Hf3Zr3ZnSb2 in P-62m
functional: r²SCAN
remark: metallic, and in good metals electrons carry most of the heat
B/G: 1.72
longitudinal sound velocity v_L: 4.75 km s⁻¹
sound velocity v_T (shear mode): 2.72 km s⁻¹
average speed of sound: 3.02 km s⁻¹
θ_D: 323 K
κ_min: 0.73 W/mK

BaAuF in Cmcm
functional: r2SCAN+rVV10
imaginary part of the interband dielectric function at 0.5 eV: 1.6
imaginary part of the interband dielectric function at 0.75 eV: 0.53
imaginary part of the interband dielectric function at 1 eV: 0.29
imaginary part of the interband dielectric function at 1.25 eV: 0.20
imaginary part of the interband dielectric function at 1.5 eV: 0.22
imaginary part of the interband dielectric function at 2 eV: 3.8